α-germanium, bismuth-carbon pair (Bi<sub>Ge</sub>–C<sub>Ge</sub>), at the measured lattice, charge 0, spin 1/2, about C3v symmetry; HSE06; net spin on all the Bi atoms 0.06 electrons; net spin on all the C atoms 0.37 electrons; net spin on all the Ge atoms 0.57 electrons
C-type yttrium(III) oxide, bismuth dopant on an yttrium site (Bi<sub>Y</sub>), charge -1, spin 1/2, on the Y site with 6 O at a mean 2.28 Å, about C3 symmetry; PBEsol on HSE06 geometries (remark: this charge is never the stable one); net spin on all the Bi atoms 0.41 electrons; net spin on all the O atoms 0.46 electrons; net spin on all the Y atoms 0.13 electrons
anatase titania, bismuth dopant on a titanium site (Bi<sub>Ti</sub>), charge 0, spin 1/2, about D2d symmetry; DD-PBE0 on HSE06 geometries (remark: this charge is never the stable one); net spin on all the Bi atoms 0.21 electrons; net spin on all the O atoms 0.64 electrons; net spin on all the Ti atoms 0.15 electrons